We ran rev-vdW-DF2 on IrO(chd) adsorbed on Ir(211) (chd: 1,3-cyclohexadiene) (remark: this method missed its lab check) and found that its formation energy ΔEf with respect to solid iridium and gaseous CH₄, H₂O and H₂ is 4.53 eV. We ran PBEsol on HSE06 geometries on the P–H complex (P_C–Hᵢ) in 4H-silicon carbide (4H polytype, charge +1, spin 1/2, on the hexagonal site of C, about Cs symmetry, nucleus: Si with 4 C at 1.87 to 1.89 Å, 4.08 Å from the atom with the most spin, mean of 2 alike) (remark: this charge is never the stable one) and found that its integrated spin magnetization in the atom's Voronoi volume is 0.009 electrons. We ran r2SCAN+rVV10 on Zn in place of Al at the 180° domain wall on (21-30) in wurtzite AlN (an IDB* with a kink every 2½ cells, whose step moves those kinks, charge -1, one defect per 82 Å² of wall) (remark: not checked against measurements) and found that its pristine-wall migration barrier for the same area of wall is 1.025 eV. When rutile TiO2 with 2 Y for Ti and 1 O vacancy in 8 formula units (lowest arrangement found, (110) film at +2% biaxial strain, space group Imm2, the ideal rutile cell's axes a ≤ b, single domain at 0 K and fixed strain) is calculated with PBEsol (remark: the same calculation in r2SCAN+rVV10 missed its lab check; for one orientation of the dopants; undoped rutile TiO2 comes out much too soft), the average total (electronic + ionic) dielectric constant is 58.6, the static dielectric constant perpendicular to the film is 14.3, the static relative permittivity along the a axis is 57.3, the static dielectric constant along b is 57.3 and the static permittivity εc is 61.2. When polar orthorhombic (Pca2_1) ZrO₂, Y on 6.25% of cation sites, Ce on 3.12% of cation sites, compensating O vacancies on 1.56% of O sites (σ = 0, Zr₂₉Y₂CeO₆₃ SQS (one configuration), monodomain, direction 1 = longest axis, direction 3 = +P defined from the fluorite structure) is calculated with PBEsol (remark: not checked against measurements), the piezoelectric coefficient d33 is -2.3 pm/V, the piezoelectric coefficient d31 is -0.7 pm/V, the piezoelectric coefficient d32 is -3.4 pm/V, the piezoelectric coefficient d15 is -1.7 pm/V, the piezoelectric coefficient d24 is 10.7 pm/V and the film piezoelectric modulus d33,f under substrate clamping, along c is -3.77 pm/V. When the removal of one fluorine atom from an isolated SiF₄ molecule to leave SiF₃ is calculated with ωB97M-V//ωB97X-D3(BJ) (remark: not checked against measurements), the dissociation energy at 0 K is 7.02 eV. When Cd-substituted ZnO in the layered hexagonal phase, kept flat, with Cd at 41.7% cation-site occupancy (unstressed, disorder represented by a single Zn₂₈Cd₂₀O₄₈ quasirandom cell) is calculated with LDA (remark: not checked against measurements), the relative energy (wurtzite phase = 0) is 88.7 meV per formula unit. We ran r2SCAN-D4//ωB97X-D3(BJ) on gaseous LaBr3 (name: lanthanum tribromide) (remark: not checked against measurements) and found that its adiabatic ionization energy (AIE) is 9.28 eV, its EA_v is 1.57 eV, its EA_ad is 1.70 eV and its first VDE of the corresponding monoanion is 1.78 eV. We ran r2SCAN+rVV10 on the reconstructed clean β-Ga₂O₃(010) surface after adsorption of 10.2 HCl molecules per nm² (1.37 nm² slab cell) (remark: a rebuilt layer, which a real surface needn't reach; from a provisional projection) and found that its average ICOHP per intact Ga–O backbond prior to modification, for raised surface Ga coordinated to 3 added Cl is -6.73 eV and its mean ICOHP per surviving Ga–O back bond on the modified surface (lifted surface Ga bonded to 3 of the added Cl atoms) is -4.70 eV. We ran r2SCAN with HSE06 band edges on interstitial Ni in rutile TiO2 (P42/mnm) (remark: a lower state may be missing; a further charge may be stable) and found that its most positive stable charge is 4 e and its lowest stable charge state is 0.00 e. We ran r2SCAN with semicore states on an O atom (bonded to 1 In and 3 Zn at 1.93 to 2.14 Å) in amorphous In-Ga-Zn oxide (In:Ga:Zn = 4:2:3) (defect-free, quenched sample 6) (remark: such values missed their lab check; a learned potential made the glass) and found that its ¹⁷O quadrupole coupling C_Q (eQV_zz/h) is -1.73 MHz. We ran transition-state theory on optB88-vdW//r2SCAN+rVV10 (no better than guessing on published processes) on the initial uptake of (2,4-dimethylpentadienyl)(ethylcyclopentadienyl)ruthenium with no inhibitor on clean Ru(0001) surface versus an a-TiO₂ surface with 4.1 OH groups per nm² (precursor partial pressure 10 Pa) (remark: r2SCAN+rVV10 missed its lab check on sticking probabilities; first steps on ideal surfaces, not a film's selectivity; one patch of a glass that a learned potential made; the limits are for a further step that takes 1 s or no time; this approach missed its lab check on selectivity; uptake on Ru(0001) may be too high; uptake on TiO2 may be too low) and found that its lower bound on log10(r_uptake on Ru(0001) / r_uptake on TiO₂) at 250 °C is 0.0 and its upper bound for the uptake rate on Ru(0001) relative to that on TiO₂, as log10, at 250 °C is 2.3. When La₃HfSb₅ (P6₃/mcm) (r2SCAN lattice parameters and atomic positions) is calculated with HSE06 + Boltzmann transport with a constant relaxation time (remark: the same calculation in r2SCAN missed its lab check on Hall coefficients for a constant mean free path; without dispersion, so weakly bound layers or chains may lie too far apart; may not be converged; so anisotropic that a polycrystal's value can lie far from the mean), the 295 K ordinary Hall coeff. (low field, B along a, − for electrons, + for holes) is 9.66 ×10⁻¹⁰ m³/C, the normal Hall coefficient at 295 K in a weak magnetic field parallel to c (negative for n-type conduction) is 12.6 ×10⁻¹⁰ m³/C and the ordinary Hall effect (OHE) coefficient averaged over orientations at 295 K (weak field, negative for electrons) is 10.7 ×10⁻¹⁰ m³/C. When an O atom (bonded to 1 In and 2 Ga at 1.81 to 2.20 Å) in amorphous In-Ga oxide (In:Ga = 1:5) (defect-free, quenched sample 1) is calculated with LAK on r2SCAN geometries (remark: such values missed their lab check; a learned potential made the glass), the ¹⁷O quadrupole coupling C_Q (eQV_zz/h) is -4.27 MHz. When near-interfacial V_O defect with one N atom added, a-HfO₂ on a-In₃GaZn₂O₈ (0.5 Å from interface 1 on the amorphous In₃GaZn₂O₈ side) is calculated with HSE06 (remark: one site in one model; a lower structure may be missing; includes a wider rearrangement of the stack; not checked against measurements), the reaction energy of passivation with N₂ as the atomic reservoir, EF at midgap of amorphous In₃GaZn₂O₈ (negative if exothermic) is 1.37 eV and the DFT reaction energy of NH₃ passivation with 3/2 H₂ by-product, EF at mid-gap in amorphous In₃GaZn₂O₈ (negative values exothermic) is 2.49 eV. When a Cl atom (bonded to Al, and to Al of the surface; one of 3 alike) of intact adsorbed AlCl3 on bare (0001) surface of α-Al₂O₃ (surface concentration Γ = 0.73 nm⁻²) is calculated with PBEsol ΔSCF on r2SCAN+rVV10 geometries (remark: its lab check passed, but had no case like this), the Cl 2p3/2 binding energy (referenced to the vacuum level of the adsorbate-free surface, calibrated to one measured line) is 204.99 eV. When an O atom (bonded to 1 In and 2 Zn; 2.81 Å from the defect) at an O vacancy holding one H (charge +1; as H on metal; the missing O was bonded to 3 In and 1 Ga; nearest metals In at 2.2 Å, Ga at 2.3 Å, In at 2.3 Å, In at 2.7 Å and Ga at 3.6 Å) in InGaZnO₄ (amorphous) is calculated with r2SCAN (remark: such values missed their lab check; a learned potential made the glass), the ¹⁷O quadrupole coupling C_Q (eQV_zz/h) is -3.68 MHz and the EFG asymmetry parameter η is 0.78. We ran RPBE on Mn on Cu's site in Cu (Fm-3m) and found that its local moment of the impurity atom is 3.7 Bohr magnetons and its defect-induced magnetic moment change ΔM is 4.1 Bohr magnetons. When Hf(NMe2)4 adsorbed on bare Ge(100), with buckled dimers (p(2×2)) (undissociated, 0.78 molecules/nm²) is calculated with RPA@PBEsol//r2SCAN+rVV10 (remark: not checked against measurements), the adsorption energy (negative if bound) is -2.82 eV. We ran r2SCAN on W diffusion via vacancies in Ti₂AlN (P6₃/mmc) (Al-site substitutional–vacancy pair, vacancy also on the Al site) (remark: this method missed its lab check) and found that its Q at fixed vacancy concentration is 1.18 eV. We ran r2SCAN on HSE06 geometries on the In–Si complex (In_Si–Siᵢ) in silicon (charge 0, spin 1/2, about Cs symmetry, nucleus: Si with 4 Si at 2.36 to 2.37 Å, 4.35 Å from the atom with the most spin, mean of 2 alike) (remark: probably depends on the cell's size) and found that its integrated spin magnetization in the atom's Voronoi volume is 0.017 electrons. We ran transition-state theory on r2SCAN+rVV10 (no better than guessing on published processes) on the initial uptake of tricarbonyl(trimethylenemethane)ruthenium after the inhibitor acetic acid (100 Pa; a layer with a one-molecule gap in each cell wherever it stays) on TiN(111), with a full layer of O in the places of the next N, and H on one O in three versus amorphous SiO2 with 4.1 OH per nm² (precursor at 10 Pa) (remark: this method missed its lab check on sticking probabilities; first steps on ideal surfaces, not a film's selectivity; one patch of a glass that a learned potential made; the reference surface relaxed to a lower form; the slab has a lower form; this approach missed its lab check on selectivity; uptake on oxidised TiN is rough) and found that its decimal log of the ratio of uptake rates on oxidized TiN and on SiO₂ at 150 °C is -0.1. We ran r2SCAN+rVV10 on surface-fluorinated wurtzite ZnO(0001) bearing 5.6 × 10¹⁴ bridging F/cm², after adsorption of 5.5 × 10¹⁴ HF molecules/cm² (1.08 nm² slab cell) (remark: a rebuilt layer, which a real surface needn't reach; the polar slab has an unscreened field) and found that its average Bader charge before modification on lifted surface O bonded to 1 added H is -1.29 e, its mean q_Bader(O) after modification, lifted surface O bonded to 1 added H atoms is -1.22 e, its mean intact O–Zn back-bond length prior to modification for a raised surface O atom that binds 1 added H is 1.954 angstrom and its average post-modification O–Zn bond distance over the unbroken backbonds of lifted surface O coordinated to 1 added H is 2.081 angstrom. We ran LC-ωPBE-D3(BJ)/SMD//B3LYP-D4 with no outer waters on the aqueous equilibrium [Ge(OH)5]⁻ + C6H6O2 ⇌ [Ge(C6H4O2)(OH)3]⁻ + 2 H2O (ligand, in any protonation state: catecholate) (remark: not checked against measurements, and ωB97M-V/SMD's mean absolute error on binding constants is 8.1 log units) and found that its decadic logarithm of Keq at 25 °C is 9.2.